Mg16CdAl12 (I-43m) was studied in r²SCAN, where its calculated density equals 2.40 g/cm3, its energy relative to competing phases equals 29 meV atom⁻¹, its E_coh equals 2.47 eV per atom and its density of states at the Fermi level equals 0.31 per eV per atom. Within r²SCAN, β-La2WO6 is found to have a calculated density of 7.40 g/cm3, an energy relative to competing phases of 7 meV atom⁻¹ and an E_coh of 6.92 eV per atom. Within r²SCAN+rVV10, ScSCl (Pmmn, #59) is found to have a calculated density of 2.71 g/cm3, an energy relative to competing phases of -2 meV atom⁻¹ and an E_coh of 5.22 eV per atom. Within r²SCAN, MgAg5Al2 (Immm, #71) is found to have a calculated density of 6.95 g/cm3, an energy relative to competing phases of 117 meV atom⁻¹ and a density of states at the Fermi level of 0.32 per eV per atom. NiIrP (Pnma, #62) was studied in r²SCAN, where its calculated density equals 12.20 g/cm3, its energy relative to competing phases equals 115 meV atom⁻¹ and its density of states at the Fermi level equals 0.31 per eV per atom. Within r²SCAN+U, CuFeO3 (R-3) is found to have a calculated density of 5.69 g/cm3 and an energy relative to competing phases of 79 meV atom⁻¹. Within r²SCAN, MgAg2In3 (P-4m2, #115) is found to have a calculated density of 6.91 g/cm3, an energy relative to competing phases of 21 meV atom⁻¹, an E_coh of 2.53 eV per atom and a density of states at the Fermi level of 0.36 per eV per atom. Within r²SCAN+U, Sr2MnHfO6 (I4/m, #87) is found to have a calculated density of 6.83 g/cm3 and an energy relative to competing phases of -2 meV atom⁻¹. Within r²SCAN, Dy2NiSi2 (C2/m, #12) is found to have a calculated density of 7.81 g/cm3, an energy relative to competing phases of 6 meV atom⁻¹ and a density of states at the Fermi level of 0.48 per eV per atom. Within rev-vdW-DF2, Ca2Tl2N (P-3m1, #164) is found to have a calculated density of 7.13 g/cm3, an energy relative to competing phases of -35 meV atom⁻¹ and a density of states at the Fermi level of 0.30 per eV per atom. As measured, GaSbO4 (rutile, P42/mnm) has a density of 6.54 g/cm³. GaSbO4 (P21/c, #14) was studied in r²SCAN, where its calculated density equals 6.54 g/cm3, its energy relative to competing phases equals -100 meV atom⁻¹ and its E_coh equals 4.59 eV per atom. Within optB86b-vdW, PbBrCl (Pnma) is found to have a calculated density of 6.54 g/cm3 and an energy relative to competing phases of -16 meV atom⁻¹. When Ca2GeO4 (Pnma) is measured, the density is 3.53 g/cm³ (γ, olivine type). Within r²SCAN+rVV10, Ca2GeO4 (Pnma) is found to have a calculated density of 3.60 g/cm3, an energy relative to competing phases of -27 meV atom⁻¹ and an E_coh of 5.67 eV per atom. Sc5Sb2 (Cmcm, #63) was studied in r²SCAN+rVV10, where its calculated density equals 4.79 g/cm3, its energy relative to competing phases equals 22 meV atom⁻¹, its E_coh equals 4.57 eV per atom and its density of states at the Fermi level equals 0.89 per eV per atom. Al2Te2Se (Cc, #9) was studied in r²SCAN+rVV10, where its calculated density equals 4.33 g/cm3, its energy relative to competing phases equals 16 meV atom⁻¹ and its E_coh equals 3.71 eV per atom. Within r²SCAN, LaPtAg (Cmcm) is found to have a calculated density of 10.44 g/cm3, an energy relative to competing phases of 42 meV atom⁻¹, an E_coh of 4.97 eV per atom and a density of states at the Fermi level of 0.51 per eV per atom.